spin-polarised G0W0@HSE06 run on CrMn2O6Sb in R3, start: HSE06 finished: HSE06+G0W0 offset of the lowest empty d level above the conduction band minimum = 1.44 eV